Simulation summary

[r²SCAN] hexagonal YRh3B2 (P6/mmm, #191): magnetic moment per atom = 0.0 μB per atom
[r²SCAN] monoclinic Sc3C (C2/m, #12) (remark: the magnetic order is undecided): magnetic moment per atom = 0.2 μB per atom
[r²SCAN] tetragonal NdCdAsO (P4/nmm, #129) (remark: 4f moments left out): magnetic moment per atom = 0.0 μB per atom
[r2SCAN+rVV10] tetragonal TcAlSi (I4mm, #107): magnetic moment per atom = 0.0 μB per atom
[r2SCAN+U] huanzalaite (magnesium tungsten oxide): magnetic moment per atom = 0.0 μB per atom
[r²SCAN] rhombohedral Fe4Co3Ge (R-3m, #166): magnetic moment per atom = 2.0 μB per atom
[r²SCAN] trigonal Zr2TaC2 (P-3m1, #164): magnetic moment per atom = 0.0 μB per atom
[r²SCAN] hexagonal CaPd5 (P6/mmm, #191): magnetic moment per atom = 0.0 μB per atom
[r²SCAN] tetragonal Mg4Zr3 (I4/mmm, #139) (remark: the magnetic order is undecided): magnetic moment per atom = 0.1 μB per atom
[r²SCAN] orthorhombic Nd2Hg5 (Ibam, #72) (remark: 4f moments left out): magnetic moment per atom = 0.0 μB per atom
[r2SCAN+rVV10] hexagonal Zr5Ga4 (P63/mcm, #193) (remark: the magnetic order is undecided): magnetic moment per atom = 0.0 μB per atom
[r2SCAN+U] elpasolite K2NaCuF6: magnetic moment per atom = 0.0 μB per atom
[r2SCAN+rVV10] orthorhombic BaCdGeTe4 (Ama2, #40): magnetic moment per atom = 0.0 μB per atom
[GGA-PBEsol] TiSnO4 (Cmm2): magnetic moment per atom = 0.0 μB per atom
[r²SCAN] Fe13Ge2 (C2/m): magnetic moment per atom = 2.2 μB per atom
[r²SCAN] tetragonal PdAuPb4 (I422, #97): magnetic moment per atom = 0.0 μB per atom
[r²SCAN] orthorhombic KAg3Cd2 (Cmcm, #63): magnetic moment per atom = 0.0 μB per atom
[r²SCAN] tetragonal TmCuMo2O8 (I-4, #82) (remark: 4f moments left out): magnetic moment per atom = 0.0 μB per atom
[HSEsol] MgHgO2 (R-3m): magnetic moment per atom = 0.0 μB per atom
[rev-vdW-DF2] hexagonal aluminum monosulfide (AlS) (P63/mmc, #194): magnetic moment per atom = 0.0 μB per atom
[r²SCAN] rhombohedral BaSr4 (R-3m, #166): magnetic moment per atom = 0.3 μB per atom
[r²SCAN] tetragonal DyZrSn (P4/nmm, #129) (remark: 4f moments left out): magnetic moment per atom = 0.0 μB per atom
[r²SCAN] hexagonal Na3P (P63/mmc): magnetic moment per atom = 0.0 μB per atom
[r²SCAN] tetragonal Co9Si4B2 (I-42m, #121): magnetic moment per atom = 0.4 μB per atom